Calculations on Co4Fe4Ga4NbTa3 in #215 ((111) plane strained biaxially by +3%) with PBEsol yield a cell length a of 5.940 Å, a density of 10.90 g/cc, a mean nearest-neighbour (NN) spacing of 2.481 Å, a minimum distance from Ga to its nearest neighbors of 2.474 Å, a maximum distance from Ga to its first-shell neighbors of 2.608 Å and an out-of-plane strain ε_⊥ for the (111) orientation of -1.994 %.

With r2SCAN, we obtain for C4Ge5Si5 in #160 (at 8 gigapascals) a cell length a of 3.327 Å, a c-axis length of 62.27 Å, a density of 4.603 g/cc, a mean nearest-neighbour (NN) spacing of 2.004 Å, a minimum distance from Ge to its nearest neighbors of 1.949 Å and a maximum distance from Ge to its first-shell neighbors of 2.331 Å.

Calculations on the Mg-Nb-Au compound Mg3NbAu4 in #123 ((001) plane strained biaxially by +2%) with r2SCAN yield a cell length a of 3.171 Å, a c-axis length of 13.96 Å, a density of 11.28 g/cc, a mean nearest-neighbour (NN) spacing of 2.831 Å, a minimum distance from Au to its nearest neighbors of 2.813 Å and a maximum distance from Au to its first-shell neighbors of 3.171 Å.

With r2SCAN, we obtain for Be2Cd3Se3Te2 in #160 (at 4 gigapascals) a cell length a of 3.805 Å, a c-axis length of 49.29 Å, a density of 6.831 g/cc and a mean nearest-neighbour (NN) spacing of 2.675 Å.